Simulation summary

LDA run on hexagonal TaNbC2 [P-6], -2.4% biaxial strain in the (0001) plane finished: density of states within about 0.4 eV of the Fermi level = 0.494 states/eV per atom
GFN1-xTB (tight binding) run on trigonal GeSi5C5Sn [P3m1], +2.4% biaxial strain in the (0001) plane, other dimensions held finished: density of states within about 0.4 eV of the Fermi level = 0.263 states/eV per atom
rev-vdW-DF2 run on hexagonal InBN2 [P-6m2] finished: density of states within about 0.4 eV of the Fermi level = 0.304 states/eV per atom
PBEsol run on monoclinic Co2PtNiGe8 [C2/m], +1.6% biaxial strain in the (001) plane, other dimensions held finished: density of states within about 0.4 eV of the Fermi level = 0.364 states/eV per atom, energy relative to the unstrained cell = 6.622 meV/atom, mean in-plane stress, positive in tension = 4.311 GPa
LDA run on cubic MnS2 [Fd-3m] finished: density of states within about 0.4 eV of the Fermi level = 0.459 states/eV per atom, spin polarisation near the Fermi level = -10.08 %, largest spin moment on one atom = 2.625 μB [measured: MnS2 (pyrite, Pa-3): ordered moment = 5 μB (for Mn)]
LDA run on tetragonal SrNbO3 [P4/mbm] finished: density of states within about 0.4 eV of the Fermi level = 0.239 states/eV per atom
PBEsol run on orthorhombic TaReS2Te2 [Imm2], +1.5% biaxial strain in the (010) plane finished: density of states within about 0.4 eV of the Fermi level = 0.488 states/eV per atom, energy relative to the unstrained cell = 3.345 meV/atom, mean in-plane stress, positive in tension = 1.553 GPa
PBEsol run on antiperovskite MgCCo3 [Pm-3m], no spin finished: density of states within about 0.4 eV of the Fermi level = 0.968 states/eV per atom
PBE+D3(BJ) run on Nb2WMoSe8 [Imm2], +2% biaxial strain in the (010) plane (remark: doubtful) finished: density of states within about 0.4 eV of the Fermi level = 0.396 states/eV per atom
vdW-DF run on cubic CdCuAl4O8 [F-43m], -1% biaxial strain in the (001) plane (remark: doubtful) finished: density of states within about 0.4 eV of the Fermi level = 0.246 states/eV per atom, spin polarisation near the Fermi level = -71.73 %
PBEsol run on ScVNb2O8 [C222] finished: density of states within about 0.4 eV of the Fermi level = 0.373 states/eV per atom, spin polarisation near the Fermi level = 84.56 %, largest spin moment on one atom = 1.452 μB
r²SCAN run on rhombohedral HfTa3O8 [R-3], at 3 GPa finished: density of states within about 0.4 eV of the Fermi level = 0.613 states/eV per atom
PBE run on tetragonal CdCoO3 [P4/mmm], started as P4/mbm finished: density of states within about 0.4 eV of the Fermi level = 0.566 states/eV per atom, spin polarisation near the Fermi level = -64.50 %, largest spin moment on one atom = 1.637 μB
r²SCAN run on monoclinic Nb8As3P5 [Cm] (remark: doubtful: the average over energy may be far from the value at the Fermi level itself, and can even change the other way) finished: density of states within about 0.4 eV of the Fermi level = 0.243 states/eV per atom
r2SCAN+rVV10 run on orthorhombic TaNbMoP3 [Amm2] finished: density of states within about 0.4 eV of the Fermi level = 0.344 states/eV per atom
PBEsol run on Au4Pd5Sn3 [P3m1] finished: density of states within about 0.4 eV of the Fermi level = 0.404 states/eV per atom
PBE run on Ti3NbO8 [P2/m] (remark: doubtful) finished: density of states within about 0.4 eV of the Fermi level = 0.342 states/eV per atom
r2SCAN+rVV10 run on orthorhombic NbMoReWS8 [Pmm2] finished: density of states within about 0.4 eV of the Fermi level = 0.333 states/eV per atom
PBE+D3(BJ) run on hexagonal TaNbW2S4Se4 [P-6m2], +1.6% biaxial strain in the (0001) plane finished: density of states within about 0.4 eV of the Fermi level = 0.413 states/eV per atom, energy relative to the unstrained cell = 7.205 meV/atom, mean in-plane stress, positive in tension = 3.707 GPa
PBE run on cubic LiMo2O4 [Fd-3m] finished: density of states within about 0.4 eV of the Fermi level = 0.474 states/eV per atom
vdW-DF-C09 run on tetragonal Li2AgBi [P4/mmm], P4/mmm order with 33% unlike pairs (remark: doubtful) finished: density of states within about 0.4 eV of the Fermi level = 0.231 states/eV per atom
PBE run on rhombohedral RuCu4Al10 [R-3m], +2.4% biaxial strain in the (0001) plane finished: density of states within about 0.4 eV of the Fermi level = 0.348 states/eV per atom
PBE run on hexagonal TaW2N3 [P-62c], +2.4% biaxial strain in the (0001) plane finished: density of states within about 0.4 eV of the Fermi level = 0.489 states/eV per atom, energy relative to the unstrained cell = 24.84 meV/atom, mean in-plane stress, positive in tension = 15.41 GPa
RPBE run on monoclinic Co3NiSi8 [C2/m] finished: density of states within about 0.4 eV of the Fermi level = 0.268 states/eV per atom
r2SCAN+D3(BJ) run on trigonal K4Ga4SSe7 [P3m1] finished: density of states within about 0.4 eV of the Fermi level = 0.924 states/eV per atom
PBE run on trigonal Ti3Ta3Ru4Cu2 [P-3m1], +2.4% biaxial strain in the (0001) plane, other dimensions held (remark: doubtful: the average over energy may be far from the value at the Fermi level itself, and can even change the other way) finished: density of states within about 0.4 eV of the Fermi level = 0.677 states/eV per atom
GFN1-xTB (tight binding) run on monoclinic SnPt3Se8 [C2/m] finished: density of states within about 0.4 eV of the Fermi level = 0.305 states/eV per atom
r²SCAN run on orthorhombic Ru2Si [Pnma], +1% biaxial strain in the (100) plane finished: density of states within about 0.4 eV of the Fermi level = 0.750 states/eV per atom, energy relative to the unstrained cell = 3.985 meV/atom, mean in-plane stress, positive in tension = 4.806 GPa
LDA run on Ti3C2Ge MAX phase finished: density of states within about 0.4 eV of the Fermi level = 0.322 states/eV per atom
PBE run on tetragonal MnFe5Ni6 [P4/mmm], -3% biaxial strain in the (001) plane finished: density of states within about 0.4 eV of the Fermi level = 0.893 states/eV per atom, spin polarisation near the Fermi level = -5.93 %, largest spin moment on one atom = 2.521 μB
PBEsol run on Li2La2PbSi2 [Cmc21], on the lattice of Li2La2Si2Ge finished: density of states within about 0.4 eV of the Fermi level = 0.242 states/eV per atom
PBEsol run on orthorhombic PbSiGe2 [Ima2], Ima2 order finished: density of states within about 0.4 eV of the Fermi level = 0.156 states/eV per atom, energy relative to the P-4m2 order = 10.98 meV/atom